Computed values

low-cristobalite SiO<sub>2</sub> (101) facet terminated by single silanols at 4.9/nm², surface O atom (bonded to Si, and to Zr of the adsorbate; 0.3 Å below the adsorbate-free surface's top heavy atom) beside the adsorbed product of the step O-Zr(NEtMe)3* + H2O → O-Zr(NEtMe)2(OH)* + HNEtMe (earlier: Zr(NEtMe)4 binds at O-H and loses NEtMe as HNEtMe), coverage 0.61 per nm²
functional: r²SCAN on r²SCAN+rVV10 geometries
remark: the product may have lower forms
Bader effective charge of oxygen in the ground state: -1.50 e
Bader charge of O with the core hole (hole charge included): -0.85 e

polar orthorhombic (Pca21) ZrO<sub>2</sub> with Sc on 12.5% of the cation sites and Nb on 12.5% of the cation sites, stress-free, one quasi-random Zr24Sc4Nb4O64 cell, single domain, axis 1 the long one and 3 along the polarization as counted from fluorite
functional: DFT-LDA
remark: not checked against measurements
d33 piezoelectric coefficient: -3.2 pm/V
d31 piezoelectric coefficient: -2.0 pm/V
d32 piezoelectric coefficient: -2.9 pm/V
d15 piezoelectric coefficient: -3.0 pm/V
d24 piezoelectric coefficient: 9.5 pm/V
clamped-film piezoelectric coefficient d33,f along c: -4.81 pm/V

gas-phase reaction Al(EtCp)(CH3)2 → Al(cyclo[C(CH2)CHCHCHCH])(CH3)2 + CH3
functional: RPBE//PBE0-D3(BJ)
remark: not checked against measurements
enthalpy of reaction at 298 K: 255.1 kJ/mol

clean p(2×2)-reconstructed Si(100) surface with asymmetric dimers, band of the antisymmetric C-H stretch of CH3 bonded to N (the lower in wavenumber of 2 such; 2 modes per cell) at the reacting site after the step SiMe3(NMe2) → SiMe3* + NMe2*, 1.2 nm² cell
functional: r²SCAN+rVV10
remark: the product may have lower forms
mean length of the bonds involved in the stretch: 1.099 Å
longitudinal Cartesian force constant between the bonded atoms: 28.0 eV/Å²

gas-phase ionizing electron–MoH<sub>6</sub> collision yielding H + MoH<sub>5</sub>⁺ + 2e with the ion in a rearranged structure
functional: r²SCAN-D4//ωB97X-D3(BJ)
remark: not checked against measurements
thermochemical threshold at 0 K: 10.23 eV

AlN, H at an interstitial site, net spin 0 μB at charge +1 and 1 μB at charge 0, in a metastable form at charge +1
functional: HISS
remark: one charge is never the lowest (negative U); such values missed their lab check
vertical absorption energy for exciting an electron from the defect at charge 0 to the conduction band: 6.11 eV
vertical optical emission energy, defect to valence band, charge 0 before capture: 0.51 eV

NiSi in Pnma, orthorhombic, substitutional Fe on the Ni site
functional: r2SCAN meta-GGA
remark: not checked against measurements
defect formation energy relative to the lowest-energy Fe site at the Ni-rich limit where a native defect becomes spontaneous: 0.28 eV
defect formation energy relative to the lowest-energy Fe site at the Si-rich limit where a native defect becomes spontaneous: 0.00 eV
formation energy above that of the most favorable Fe site, for chemical potentials at the middle of their allowed range: 0.00 eV

underdense amorphous InGaZnO<sub>4</sub> of density 5.53 g/cm³, O atom (bonded to 2 Ga and 1 Zn; 2.88 Å from the defect) at an O vacancy holding two H (charge 0; as two H on metals; the missing O was bonded to 1 In and 2 Ga; nearest metals Ga at 1.6 Å, In at 2.2 Å, Ga at 2.5 Å, Zn at 2.9 Å and Ga at 3.6 Å)
functional: r2SCAN meta-GGA
remark: not checked against measurements; a learned potential made the glass; with the core hole its sign may differ
initial-state O 1s core-level binding energy shift relative to the O average in the defect-free film: 0.27 eV
initial-state contribution to the O 1s binding energy shift, referenced to the same atom with no defect present: -0.04 eV

cristobalite-like GeSe<sub>2</sub> in I-42d, tetragonal, substitutional As on the Ge site
functional: HSE06 hybrid DFT
remark: a charge may not be stable; this method missed its lab check on levels
ZPL energy for hole capture by the -1 charge state: 1.26 eV
reorganisation energy λ for hole capture by a centre of charge -1: 0.47 eV
average vibrational quantum for hole capture by a center of charge -1: 18 meV
lower bound to the Huang-Rhys S factor for hole capture at a centre in charge state -1: 25.7
classical nonradiative hole-trapping barrier (defect charge -1 before capture): 0.33 eV
luminescence band maximum for radiative capture of a hole by the defect with charge -1: 0.79 eV

pair of neutral Sc and Ag atoms in vacuum, lowest electronic state found, head-on collision, by centre-of-mass energy
functional: scalar-relativistic PBE0
remark: not checked against measurements
distance of closest approach at 1000 eV: 0.596 Å
distance of closest approach at 3000 eV: 0.4078 Å

N,N'-dimethylacetamidinate (Me-amd) adlayer on Al/Sc-terminated Al<sub>3</sub>Sc(111), 2.03 nm² cell, Me-amd: N,N'-dimethylacetamidinate
functional: optB88-vdW//rev-vdW-DF2
remark: not checked against measurements
average formation energy per adsorbate at a coverage of 3.4 nm⁻², relative to gas-phase CH<sub>4</sub>, NH<sub>3</sub> and H<sub>2</sub>: 2.89 eV
average formation energy per adsorbate at a coverage of 3.9 nm⁻², relative to gas-phase CH<sub>4</sub>, NH<sub>3</sub> and H<sub>2</sub>: 3.24 eV

the gas-phase reaction Te(OEt)2 → TeH(OEt) + MeCHO
functional: PBE0-D3(BJ)
remark: not checked against measurements
enthalpy of reaction at 298 K: 51.4 kJ/mol
reaction entropy at 298 K and 1 bar: 191 J/(mol K)

gaseous Sc(OMe), name: methoxoscandium
functional: ωB97X-D3(BJ)
r(Sc-O): 1.802 Å

amorphous Si2N2O with 1.7 NH2, 3.4 OH and 3.4 NH per nm², etch step (*NH)2(*O)SiF + HF(g) → (*NH)(*O)SiF2 + *NH2 (HF breaking the Si-N back bond), at the Si that starts bonded to F at 1.59, O at 1.64, N at 1.69 and N at 1.71 Å, whose 1.71 Å bond breaks, 1.18 nm² cell
functional: transition-state theory on HSE06-D3(BJ)//r²SCAN+rVV10
remark: r2SCAN+rVV10 missed its lab check on barriers; its edge-sharing tetrahedra may be unusually reactive; one patch of a glass that a learned potential made; one site of one small amorphous model; the surface is metastable, as it has a lower form
base-10 logarithm of the reaction rate in s⁻¹ per unoccupied site, starting from the gaseous reactant at 1 Torr and 25 °C: -5.1
base-10 logarithm of the reaction rate in s⁻¹ per unoccupied site, starting from the gaseous reactant at 1 Torr and 250 °C: -2.0
base-10 logarithm of the reaction rate in s⁻¹ per unoccupied site, starting from the gaseous reactant at 1 Torr and 600 °C: -0.3
common logarithm of the rate coefficient in s⁻¹ for crossing the barrier from the adsorbed state at 25 °C: -4.8
common logarithm of the rate coefficient in s⁻¹ for crossing the barrier from the adsorbed state at 250 °C: 2.5
common logarithm of the rate coefficient in s⁻¹ for crossing the barrier from the adsorbed state at 600 °C: 6.3

hcp Ru (20-21)[1-210] symmetric tilt grain boundary
functional: r2SCAN meta-GGA
maximum interstitial hole radius (hole center to nearest nucleus): 2.03 Å

Al-substituted R3m InGaZnO<sub>4</sub> (In-site fraction 6.25%, dopant density 7.7×10²⁰ cm⁻³), crystal with Ga and Zn in separate layers, periodic array of neutral dopants, at the undoped r2SCAN lattice, no spin-orbit coupling
functional: TASK on r²SCAN geometries
remark: not checked against measurements
v<sub>doped</sub>/v<sub>undoped</sub> (conduction band velocity, supercell folding corrected, at the filling level for one electron per dopant): 0.99
Bloch character of the unfolded conduction band at the filling level for one electron per dopant atom: 99 %
relative Al weight in conduction-band states at the one-electron-per-dopant filling level: 0.3 %
projection of the pristine host conduction band onto the atom the dopant replaces, at the Fermi energy assuming one electron per dopant: 1.7 %

POF<sub>3</sub>* decomposition into PF<sub>3</sub>* and O* on iridium (111) precovered with 2.9 PF<sub>3</sub> nm⁻², 1.03 nm² cell
functional: optB88-vdW//rev-vdW-DF2
remark: the same calculation in rev-vdW-DF2 missed its lab check on clean surfaces' barriers; any barrier to entering the layer is left out
E<sub>TS</sub> relative to the gas-phase reactant: -0.54 eV

AlCo in Pm-3m, cubic, freestanding 1.87-nm-thick (111)-oriented thin film, 23 atomic layers, both faces Al-terminated, 300 K, current along [10-1]
functional: DFT (PBEsol)
remark: not checked against measurements
ballistic Landauer conductance per width: 10.9 G₀/nm
Sharvin conductance per unit area: 0.449 ×10¹⁵ S/m²
ballistic conductance per unit area normalised by its bulk value: 1.03
electrical conductivity normalized to the bulk value for the same constant relaxation time: 0.800

substitutional Hf at the Si site 0.6 Å below the Co/Si-terminated CoSi(100) surface
functional: rev-vdW-DF2
vertical position of Hf above the clean surface's outermost atoms: -0.39 Å
off-center displacement of Hf: 0.26 Å
Hf–Co nearest-neighbour distance: 2.39 Å
Hf–Si nearest-neighbour distance: 2.75 Å
Hf Bader charge: 1.33 e
maximal displacement magnitude among host atoms: 0.22 Å

gas-phase reaction Ge(acac)2 + H2O → Ge(OH)(acac) + Hacac, acac: acetylacetonato
functional: r²SCAN-D4//PBE0-D3(BJ)
remark: not checked against measurements
enthalpy of reaction at 298 K: -0.7 kJ/mol

atomic O adsorbed on fluorinated hexagonal La2O3(0001), with 15.0 F per nm², coverage 0.83 per nm²
functional: ωB97M-V//r²SCAN+rVV10
remark: not checked against measurements; the clean slab may have lower forms; one of several forms of this termination; the surface is metastable, as it has a lower form; a bond of the surface opens
adsorption energy, negative when adsorption is favourable: -2.82 eV
E<sub>ads</sub> (vs. ½ O<sub>2</sub>): -0.14 eV

3C-CSi in F-43m, cubic, substitutional As on the Si site
functional: HSE06 hybrid DFT
nearest-neighbour distance d<sub>NN</sub> of As (neighbour: C), charge +1: 1.92 Å
displacement of As from the lattice site in charge state +1: 0.00 Å

elementary reaction SiH* → H* + Si* on the Si-terminated (011) surface of IrSi in the b < a < c axis setting
functional: optB88-vdW//rev-vdW-DF2
remark: not checked against measurements
Δ<sub>r</sub>E for separately adsorbed species: -0.06 eV

a Ge dangling bond (backed by three Ge) near the interface of SiO2 on Ge(001), 0.7 Å into the Ge from interface 1, total charge 0, reaction: Ge• + H2 → Ge-H + H
functional: HSE06 hybrid DFT
remark: one path at one site in one model; not checked against measurements
initial-state energy relative to the isolated neutral dangling bond and gas-phase H<sub>2</sub>: 0.02 eV
E<sub>TS</sub> relative to neutral DB + H<sub>2</sub>(g): 1.57 eV
E<sub>FS</sub> − E(DB⁰) − E(H<sub>2</sub>, gas): 1.46 eV
E(separated products) − E(separated reactants): 1.43 eV

HfO<sub>2</sub> (polar orthorhombic Pca2₁) doped with Sr on 3.12% of the cation sublattice and charge-balanced by vacancies on 1.56% of O sites, (001) film at +3% biaxial strain, one quasi-random Hf31SrO63 cell
functional: DFT (PBEsol)
remark: not checked against measurements
unit-cell dimension a: 5.397 Å
b-axis lattice parameter: 5.174 Å
lattice constant c: 4.987 Å

gas-phase ion-pair formation e⁻ + InCl2(Me-amd) → InCl2⁻ + Me-amd⁺ (rearranged) + e⁻, Me-amd: N,N'-dimethylacetamidinato
functional: PBE0-D3(BJ)//ωB97X-D3(BJ)
remark: not checked against measurements
thermochemical threshold at 0 K: 8.34 eV

adlayer of NiCp on Ni-terminated δ-Ni2Si(100) (axes b < a < c), 1.57 nm² cell
functional: rev-vdW-DF2
remark: not checked against measurements
mean reaction energy per adsorbate for forming the adlayer from Ni(s), CH<sub>4</sub>(g) and H<sub>2</sub>(g), at 0.6 nm⁻²: 4.17 eV
mean reaction energy per adsorbate for forming the adlayer from Ni(s), CH<sub>4</sub>(g) and H<sub>2</sub>(g), at 1.3 nm⁻²: 4.18 eV
mean reaction energy per adsorbate for forming the adlayer from Ni(s), CH<sub>4</sub>(g) and H<sub>2</sub>(g), at 2.5 nm⁻²: 4.54 eV
mean reaction energy per adsorbate for forming the adlayer from Ni(s), CH<sub>4</sub>(g) and H<sub>2</sub>(g), at 3.2 nm⁻²: 4.70 eV
mean reaction energy per adsorbate for forming the adlayer from Ni(s), CH<sub>4</sub>(g) and H<sub>2</sub>(g), at 3.8 nm⁻²: 5.05 eV
mean reaction energy per adsorbate for forming the adlayer from Ni(s), CH<sub>4</sub>(g) and H<sub>2</sub>(g), at 4.5 nm⁻²: 5.31 eV

beta-N<sub>4</sub>Si<sub>3</sub> in P6<sub>3</sub>/m, hexagonal, substitutional P on the Si site, charge -1, P relaxed off the site, like an interstitial beside a vacancy, no free-carrier scattering, 1e20 defects/cm³, averaged over directions
functional: PBEsol (partly with r²SCAN force constants) + T-matrix and Boltzmann transport
remark: the same calculation in r2SCAN missed its lab check on dopants that give free carriers; the defect's scattering is probably a little low; this method makes the pure crystal's conductivity far too high; a defect's relative effect may be much too large
reduction in lattice thermal conductivity at 300 K: 43 %

B<sub>2</sub>Ta in P6/mmm, hexagonal, H at an interstitial site, most stable site, H next to 2 B and 3 Ta, H taken from H2 gas
functional: PBEsol on rescaled r²SCAN geometries
remark: not checked against measurements; the real crystal is probably full of vacancies, unlike this ideal one
E<sub>sol</sub> (no ZPE): 2.42 eV
solution energy E<sub>sol</sub> with r²SCAN ZPE: 2.51 eV

a-InGaZnO (In:Ga:Zn = 10:1:1), O atom (bonded to 4 In at 2.14 to 2.32 Å), defect-free, quenched sample 2
functional: r²SCAN with semicore states
remark: such values missed their lab check; a learned potential made the glass
¹⁷O QCC (C_Q): 2.38 MHz

MoSi<sub>2</sub> in I4/mmm, tetragonal, C11b structure, under a constant hydrostatic pressure of 8 GPa, in tension along [001], other stresses relaxed, stress and strain counted from the hydrostatic state
functional: RPBE
remark: past the first instability in r2SCAN
true tensile stress at 12.5% strain: 36.0 GPa
true tensile stress at 15% strain: 38.4 GPa
true tensile stress at 17.5% strain: 39.5 GPa
true tensile stress at 20% strain: 40.0 GPa
true tensile stress at 22.5% strain: 39.7 GPa
true tensile stress at 25% strain: 38.8 GPa

silicon-doped ZrO<sub>2</sub> in the polar Pca2_1 phase, Si on 6.25% of cation sites, (001) film at -2% biaxial strain, one quasi-random Zr30Si2O64 cell, lowest unconstrained path found for polarization reversal in 32 formula units
functional: HSE06 on r²SCAN+rVV10 geometries
calculated energy gap (at the transition state): 5.4 eV